Relaxed structures from a DFT study of cleavage through a sheet of S on Ir sites in the (111) plane of Ir (Fm-3m); 3.91 S per nm² or 1 per 4 primitive cells of the plane, neutral cell, cut between atomic planes 2.22 Å apart

They can include metastable forms, forms that only their symmetry keeps from distorting, and reference structures, such as a clean host or a free molecule. Many lattices were held, and may come from another functional. Learned potentials proposed many of the starting structures, and made any amorphous part.

A slab (27 Ir and 1 S atoms), relaxed in r2SCAN with the first 4 atoms held:
28
Lattice="5.4355 0 0 2.7177 4.7073 0 0 0 25.8" pbc="T T F"
Ir 1.359 0.785 12.907
Ir 4.077 0.785 12.907
Ir 2.718 3.138 12.907
Ir 5.435 3.138 12.907
Ir 1.36 0.783 6.301
Ir 4.08 0.785 6.3
Ir 2.716 3.139 6.299
Ir 5.433 3.134 6.301
Ir 2.716 1.568 8.46
Ir 5.431 1.565 8.464
Ir 4.078 3.922 8.464
Ir 6.793 3.92 8.466
Ir 2.717 0 10.671
Ir 6.79 2.349 10.67
Ir 4.073 2.353 10.676
Ir 2.718 4.706 10.672
Ir 2.714 1.569 15.129
Ir 5.436 1.573 15.143
Ir 4.086 3.924 15.13
Ir 6.804 3.919 15.108
Ir 2.706 0.006 17.289
Ir 6.766 2.33 17.359
Ir 4.069 2.355 17.363
Ir 2.728 4.662 17.351
Ir 4.337 0.864 19.473
Ir 2.57 2.902 19.536
Ir 5.309 3.4 19.507
S 2.5 0.761 20.694

A periodic cell of the crystal with a sheet of the guest (Ir27S), relaxed in r2SCAN:
{"group": "R-3m", "cell": {"a": 5.435, "c": 46.721}, "sites": [["Ir", "6c", 0, 0, 0.143], ["Ir", "6c", 0, 0, 0.2864], ["Ir", "6c", 0, 0, 0.4291], ["Ir", "9e", 0, 0.5, 0], ["Ir", "18h", 0.0001, 0.5001, 0.8572], ["Ir", "18h", 0.0001, 0.5001, 0.4286], ["Ir", "18h", 0.0016, 0.5008, 0.2853], ["S", "3a", 0, 0, 0]]}

A periodic cell of the crystal with a sheet of the guest (Ir27S), relaxed in r2SCAN:
{"group": "C2", "cell": {"a": 9.415, "b": 5.435, "c": 15.924, "beta": 101.37}, "sites": [["Ir", "2a", 0, 0.4916, 0], ["Ir", "4c", 0.0314, 0.7839, 0.857], ["Ir", "4c", 0.034, 0.2817, 0.8544], ["Ir", "4c", 0.0696, 0.5277, 0.7113], ["Ir", "4c", 0.0707, 0.0278, 0.7146], ["Ir", "4c", 0.1068, 0.7767, 0.5714], ["Ir", "4c", 0.1073, 0.2761, 0.5712], ["Ir", "4c", 0.1427, 0.5272, 0.4284], ["Ir", "4c", 0.143, 0.0277, 0.4288], ["Ir", "4c", 0.1795, 0.2792, 0.2861], ["Ir", "4c", 0.1796, 0.779, 0.2863], ["Ir", "4c", 0.2165, 0.5289, 0.1424], ["Ir", "4c", 0.2211, 0.0329, 0.1465], ["Ir", "4c", 0.2458, 0.7801, 0.001], ["S", "2a", 0, 0.9041, 0]]}
